First-principles data

Crystal; System; Functional; Remark; Bader charge QB (reacting Ga, TS) [e]; Bader charge QB (reacting P, TS) [e]
bare GaP(110); "etch step *GaBr2 + Br2(g) → *GaBr2-Br + Br (on 1 P), where Br is shared with Ga (Br2 splitting its Br-Br bond; once the site has reacted with 2 Br2), 1.25 nm² cell"; r²SCAN+rVV10; "the molecule first splits at other atoms; the saddle covers only a later part of the step; charges from the smooth valence density"; 1.22; -0.67